{"formula": "cubic CsLiSO4 (caesium lithium sulphate)", "sg": "F-43m", "xc": "PBEsol", "electron effective mass [m_0]": 0.58}
{"formula": "rhombohedral Ga3AlBAs5", "sg": "R3m", "xc": "TASK", "electron effective mass [m_0]": 0.11}
{"formula": "monoclinic NaSbO2 (sodium antimonite)", "sg": "C2/c", "xc": "optB88-vdW", "electron effective mass [m_0]": 0.43}
{"formula": "In2Al3P3Sb2", "sg": "R3m", "xc": "r2SCAN", "remark": "doubtful: the gap is so narrow that the bands may be inverted", "electron effective mass [m_0]": 0.14}
{"formula": "tetragonal Cu2ZnZrSe4", "sg": "I-42m", "xc": "r2SCAN", "electron effective mass [m_0]": 0.63}
{"formula": "monoclinic In6TeS5", "sg": "Cm", "xc": "rVV10", "remark": "doubtful: the gap is so narrow that the bands may be inverted", "electron effective mass [m_0]": 0.08}
{"formula": "CsKIn2Cl6", "sg": "R3", "xc": "PBEsol+D3", "electron effective mass [m_0]": 0.42}
{"formula": "Ba3SrCaO5", "sg": "Cm", "xc": "HSE06", "remark": "doubtful", "electron effective mass [m_0]": 0.56}
{"formula": "ZnSiO3", "sg": "R3c", "xc": "mBEEF", "electron effective mass [m_0]": 0.33}
{"formula": "Cu2CdGeS3Se", "sg": "Cm", "xc": "r2SCAN", "electron effective mass [m_0]": 0.11}
{"formula": "monoclinic K3Sc3Se2STe3", "sg": "Cm", "xc": "r2SCAN+D3(BJ)-ATM", "remark": "doubtful", "electron effective mass [m_0]": 0.70}
{"formula": "cubic Na3LiH4", "sg": "Pm-3m", "xc": "WC", "electron effective mass [m_0]": 0.64}
{"formula": "orthorhombic Al2In2PAsSb2", "sg": "Fmm2", "xc": "TASK", "electron effective mass [m_0]": 0.16}
{"formula": "orthorhombic Cs2CaClI3", "sg": "Immm", "xc": "MS2", "electron effective mass [m_0]": 0.53}
{"formula": "trigonal HfTi3Ge2C6", "sg": "P3m1", "xc": "PBEsol", "remark": "doubtful", "electron effective mass [m_0]": 0.60}
{"formula": "monoclinic InAlGa2As2Sb2", "sg": "Pm", "xc": "HSE06", "electron effective mass [m_0]": 0.08}
{"formula": "monoclinic BaIn2O4", "sg": "P2_1/m", "xc": "AK13", "electron effective mass [m_0]": 0.53}
{"formula": "tetragonal CsKPdH2", "sg": "I4mm", "xc": "M11-L", "electron effective mass [m_0]": 0.53}
{"formula": "monoclinic BaSrZrS4", "sg": "P2_1/m", "xc": "EV93", "electron effective mass [m_0]": 0.86}
{"formula": "monoclinic YCuTeS", "sg": "Cm", "xc": "r2SCAN", "remark": "doubtful", "electron effective mass [m_0]": 0.68}
{"formula": "triclinic Hg4C4PN7", "sg": "P1", "xc": "LDA", "electron effective mass [m_0]": 0.69}
{"formula": "monoclinic Zn2Si2P2SbAs", "sg": "C2", "xc": "LDA", "remark": "doubtful", "electron effective mass [m_0]": 0.23}
{"formula": "hexagonal CsScTe2", "sg": "P6_3/mmc", "xc": "LDA", "electron effective mass [m_0]": 0.49}
{"formula": "triclinic Ba4Si2Se3S5", "sg": "P1", "xc": "TASK", "electron effective mass [m_0]": 0.77}